Simulation summary

| Compound | Space group | Case | Theory | Remark | E_surf [J/m^2] |
|---|---|---|---|---|---|
| rhombohedral In4Ag2PdBa | R-3m | (10-10) slab, 6.7 Å thick | PET-MAD-S 1.6 (machine-learned potential) | - | 0.78 |
| monoclinic VTi2C2 | C2/m | (0 0 1) slab, 16.6 Å thick | HSE | doubtful: it includes the strain energy of another functional's geometry | 2.56 |
| hexagonal SnCo | P6_3/mmc | (10-10) slab, 13.3 Å thick | r²SCAN | - | 1.37 |
| ScAl5N6 | P31m | (10-10) surface, 9.6 Å film | MACE-MPA-0 (machine-learned potential) | - | 2.07 |
| TaCo | P63/mmc | (10-10) surface, 8.6 Å film | HSE | doubtful: it includes the strain energy of another functional's geometry | 3.02 |
| hexagonal PbTe | P6_3/mmc | (11-20) slab, 13.5 Å thick | GGA-PBEsol | - | 0.34 |
| hexagonal Ga6YCa2 | P6/mmm | (10-10) slab, 12.7 Å thick | WC | doubtful: it includes the strain energy of another functional's geometry | 1.00 |
| VMo6 | R-3m | (0001) surface, 6.3 Å film | HISS | doubtful: it includes the strain energy of another functional's geometry | 3.72 |